DFT results

Task: estimate the DFT-PBEsol result for a neutral O interstitial in AuAg (R-3m) (32-atom cell) (remark: doubtful).
Answer: electronic density of states near the Fermi level (within about 0.4 eV) 0.272 states/eV per atom

Task: estimate the optB88-vdW result for a neutral S vacancy (next to 1 As, 2 Cu and 1 Pt) in PtCuAsS2 (Cmc21) (30-atom cell) (remark: doubtful: the average over energy may be far from the value at the Fermi level itself, and can even change the other way).
Answer: electronic density of states near the Fermi level (within about 0.4 eV) 0.260 states/eV per atom

Task: estimate the PBEsol+D3(BJ) result for Li substituting for Zn in β-brass (CuZn) (Pm-3m) (25% Li).
Answer: electronic density of states near the Fermi level (within about 0.4 eV) 0.264 states/eV per atom

Q: What does DFT-PBE give for As substituting for Si (next to 6 Cu and 3 Sc) in ScCuSi (P-62m) (1 in 9)?
A: The electronic density of states near the Fermi level (within about 0.4 eV) is 0.246 states/eV per atom.

Task: estimate the DFT-PBEsol result for silver incorporated on the nickel sublattice in Fe₃NiB₂ (Cmcm) (1/4 substitution).
Answer: electronic density of states near the Fermi level (within about 0.4 eV) 0.813 states/eV per atom, spin polarisation of the electronic states near the Fermi level -20.86 %, total spin moment per cell 21.8 μ_B and largest single-site spin moment (m_max) 1.942 μ_B

Q: What does optB88-vdW give for AuInSn (Amm2)?
A: The electronic density of states near the Fermi level (within about 0.4 eV) is 0.390 states/eV per atom.

Task: estimate the DFT-PBE result for a neutral vacancy on the nickel sublattice in L12 Ni₃Fe (supercell size: 32 atoms).
Answer: electronic density of states near the Fermi level (within about 0.4 eV) 0.878 states/eV per atom, spin polarisation of the electronic states near the Fermi level -57.45 %, total spin moment per cell 38.1 μ_B and largest single-site spin moment (m_max) 2.951 μ_B

Task: estimate the revPBE result for platinum incorporated on the cobalt sublattice in CoNiSi₄ (Pmmn) (1/4 substitution).
Answer: electronic density of states near the Fermi level (within about 0.4 eV) 0.184 states/eV per atom